Compound & Space group & Case & Theory & Result \\
\hline
CdHg2 & P6/mmm, #191 & - & PBEsol & density of states N(E) averaged over approximately E_F ± 0.2 eV 0.316 states/eV per atom; direction-averaged Drude plasma frequency 8.902 eV; Drude ħω_p (ab-plane component) 8.788 eV; bare c-axis plasma frequency ω_p,c 9.126 eV; (ρλ)_avg over directions 9.227 10⁻¹⁶ Ω m²; bulk resistivity × MFP, basal plane 9.758 10⁻¹⁶ Ω m² \\
Co2PtPd2Si5 & P4mm & - & LDA & density of states N(E) averaged over approximately E_F ± 0.2 eV 0.502 states/eV per atom \\
CrS2Tl & R3m, #160 & - & r²SCAN & density of states N(E) averaged over approximately E_F ± 0.2 eV 0.245 states/eV per atom; ⟨v_F⟩ 2.236 10⁵ m/s; spin polarization near the Fermi level 51.77 %; largest single-site spin moment (m_max) 2.805 Bohr magnetons \\
Ir3Co3Al2 & P-6m2 & - & revPBE & density of states N(E) averaged over approximately E_F ± 0.2 eV 1.418 states/eV per atom; spin polarization near the Fermi level -47.88 %; largest single-site spin moment (m_max) 1.155 Bohr magnetons \\
A15 PbV3 & - & - & r²SCAN & density of states N(E) averaged over approximately E_F ± 0.2 eV 1.280 states/eV per atom \\
ReMoO6 & P4/mmm & at 2.5 GPa & PBE+U & density of states N(E) averaged over approximately E_F ± 0.2 eV 0.168 states/eV per atom \\
HfSe6VZr & - & ultrathin sheet, +1% biaxial strain in its plane & PBEsol & density of states N(E) averaged over approximately E_F ± 0.2 eV 0.627 states/eV per atom; spin polarization near the Fermi level 33.79 %; largest single-site spin moment (m_max) 1.713 Bohr magnetons \\
Sn2CGe & Pmn21 & at 3 GPa & LDA & density of states N(E) averaged over approximately E_F ± 0.2 eV 0.072 states/eV per atom \\